First-principles data

crystal & system & functional & remark & core-level Al 2p3/2 binding energy (from the vacuum level, calibrated to one measured line) [eV] \\
\hline
hydroxylated α-Al$_{2}$O$_{3}$(1-102) (4.1 terminal OH/nm², 4.1 bridging OH/nm²) & surface Al atom (bonded to 5 O; 1.8 Å below the surface's top heavy atom; one of 5 alike) & HSE06 ΔSCF on r2SCAN+rVV10 geometries & its calibration, in a metal, may not carry over & 79.41 \\